{"compound": "gaseous GeMe3(OCH2CF3)⁻", "system": "doublet, anion of: trimethyl(2,2,2-trifluoroethoxy)germane", "method": "ωB97X-D3(BJ)", "remark": "the ion is at best metastable", "zero-point energy [eV]": 4.185}
{"compound": "Cl-covered monoclinic HfO2(-111), 9.2 Cl atoms/nm²", "system": "reaction Hf* + TMEDA(g) → Hf(TMEDA)* (TMEDA = tetramethylethylenediamine) at a top Hf atom (originally bonded to 4 O and 3 Cl), 1.31 nm² slab cell", "method": "HSE06-D3(BJ)//r2SCAN+rVV10", "remark": "not checked against measurements; includes the strain of a crowded layer; may include a rearrangement of the surface", "reaction energy of the ligand's uptake [eV]": -1.70}
{"compound": "the reaction MoO(HCl)(NH)Cl2* → MoO(NH)Cl2* + HCl* on Mo/N-terminated β-Mo2N(001)", "method": "rev-vdW-DF2", "remark": "this method missed its lab check; only an estimate, as no saddle converged", "activation barrier from the adsorbed reactant [eV]": 0.21}
{"compound": "the gas-phase dissociative electron attachment e⁻ + Te(NHMe)2 → Te(NHMe) + NHMe⁻", "method": "CCSD(T)//ωB97X-D3(BJ)", "remark": "not checked against measurements", "thermochemical threshold energy at 0 K [eV]": 1.66}
{"compound": "Si(111) with one H on each top Si atom", "system": "etch step (*Si)GeH3 + HF(g) → *SiH + GeH3F(g) (HF breaking the last Ge-Si back bond), 1.15 nm² slab cell", "method": "ωB97M-V//r2SCAN+rVV10 with a CCSD(T) cluster correction", "remark": "r2SCAN+rVV10 missed its lab check on barriers", "activation barrier (from the adsorbed state) [eV]": 2.23, "transition-state energy (relative to the separated reactants) [eV]": 2.11, "reverse barrier (from the adsorbed products) [eV]": 2.19}
{"compound": "gas-phase reaction SnH3I → SnH2 + HI", "method": "CCSD(T)//PBE0-D3(BJ)", "remark": "not checked against measurements; the saddle lies below the separated products", "activation enthalpy at 298 K (one step) [kJ/mol]": 173.6}
{"compound": "hexagonal La2O3", "space_group": "P-3m1", "system": "vacancy of O next to interstitial H, charge -2, spin 3/2, on the O site with 4 La at a mean 2.39 Å, about C3v symmetry, nucleus: La with 6 O at 2.41 to 2.78 Å, with the most spin", "method": "HSE06", "remark": "hardly checked against measurements for such a metal; the ground state is unsure; the orbital term is left out, and may be large; the isotropic part lacks core polarization", "isotropic ¹³⁹La hyperfine coupling a [MHz]": 170, "axial ¹³⁹La hyperfine coupling b (A∥ = a + 2b) [MHz]": 4.33}
{"compound": "amorphous InGaZnO4 (cooled at 270 K/ps)", "system": "Ga atom (bonded to 4 O and 1 H; to 4 O without the defect; 2.03 Å from the defect) at interstitial H (charge -1; as H on metal; nearest metals Ga at 1.6 Å, Ga at 2.0 Å, In at 2.6 Å, Zn at 3.5 Å and Zn at 3.5 Å)", "method": "r2SCAN", "remark": "such values missed their lab check; a learned potential made the glass; usually not the lowest form at this charge", "quadrupole coupling C_Q of ⁷¹Ga [MHz]": -33.9, "field-gradient asymmetry η": 0.51}
{"compound": "CH3C(N)NH* → CH3C(N)N* + H* on Al/Co-terminated CoAl(110)", "method": "harmonic transition-state theory on RPBE//rev-vdW-DF2", "log10 of the forward rate constant in s⁻¹ (200 °C)": 3.7, "log10 of the forward rate constant in s⁻¹ (300 °C)": 5.4, "log10 of the forward rate constant in s⁻¹ (400 °C)": 6.6, "log10 of the backward rate constant in s⁻¹ (300 °C, per site at unit coverages)": 2.4}
{"compound": "β-Si3N4(0001) with surface densities of 6.0 nm⁻² for NH2 and 6.0 nm⁻² for NH", "system": "band of the Si-N stretch of NH2 bonded to Si (mixed with the motion of the slab's own bonds; rock of NH2 bonded to Si; one mode per cell) at the reacting site after the step N-MoF5* + N2H4 → N-MoF4(NHNH2)* + HF (earlier: MoF6 binds at N-H and loses F as HF; one surface proton had also moved), 1.5 nm² per periodic cell", "method": "PBEsol", "remark": "the product may have lower forms", "mean length of the stretching bonds [Å]": 1.710}
{"compound": "gas-phase dissociative electron attachment e⁻ + MeOH → OCH3 + H⁻", "system": "parent molecule: methanol", "method": "ωB97M-V//ωB97X-D3(BJ)", "remark": "not checked against measurements", "thermochemical threshold energy at 0 K [eV]": 3.58}
{"compound": "SiH3SiHSiH3 dissociation into SiH3SiH and SiH3 on the Si-terminated (011) surface of MnP-type RhSi (lattice axes b < a < c)", "method": "harmonic transition-state theory on optB88-vdW//rev-vdW-DF2", "remark": "the same calculation in rev-vdW-DF2 missed its lab check on barriers; an adsorbate has partly split", "log10 of the forward rate constant in s⁻¹ (200 °C)": 8.8, "log10 of the forward rate constant in s⁻¹ (300 °C)": 9.7, "log10 of the forward rate constant in s⁻¹ (400 °C)": 10.3}
{"compound": "bare W(110) slab", "system": "Hf(NO3)4 adsorbed on a full inhibitor layer of bis(dimethylamino)dimethylsilane (bound by SiMe2(NMe2)2 → SiC4H12N* + C2H6N*; 1.3 per nm²), supercell area 1.48 nm², p_gas = 10 Pa", "method": "transition-state theory on r2SCAN+rVV10", "remark": "not checked against measurements; the adsorbed precursor is ionized, so this holds only at about one per cell; with estimated vibrations", "log10 of the equilibrium fractional coverage by the intact molecule, ignoring reactions (250 °C)": -5.4}
{"compound": "O vacancy near the interface of orthorhombic Hf0.5Zr0.5O2(100) on amorphous SiO2", "system": "0.3 Å into the orthorhombic Hf0.5Zr0.5O2 from interface 2, at a site bonded to 1 Hf + 1 Si + 1 Zr, Fermi level at the VBM of orthorhombic Hf0.5Zr0.5O2, against O2 molecules", "method": "r2SCAN", "remark": "one site in one model; not checked against measurements", "formation energy (charge 0) [eV]": 5.83}
{"compound": "gaseous Ti(SiH3)Cl3", "method": "PBE0-D3(BJ)", "Ti-Si distance (centre to ligand) [Å]": 2.555, "Ti-Cl distance (centre to ligand) [Å]": 2.169, "intrinsic atomic orbital charge on the central Ti [e]": 1.08, "Bader charge on the central Ti [e]": 1.76}
{"compound": "gas-phase protolysis Ru(CH3)Cp(CO)2 + N2H4 → Ru(NH2NH)Cp(CO)2 + CH4", "method": "ωB97X-D3(BJ)", "activation entropy at 298 K and 1 bar (from separated reactants, singlet path) [J/(mol K)]": -169.6, "zero-point contribution to the activation enthalpy (from separated reactants, singlet path) [kJ/mol]": -10.5}